{"formula": "manganese zinc nitride Mn6Zn2N", "sg": "I4/mmm", "xc": "r²SCAN", "ΔH_f [eV atom⁻¹]": -0.20}
{"formula": "ScSbTe", "sg": "P4/nmm", "xc": "r²SCAN", "ΔH_f [eV atom⁻¹]": -0.97}